Calculated properties

At the PW91 level, RbCs3 in Fm-3m (biaxial ε_∥ = -1%, (111) plane) shows a calculated bandgap energy of 0.00 eV.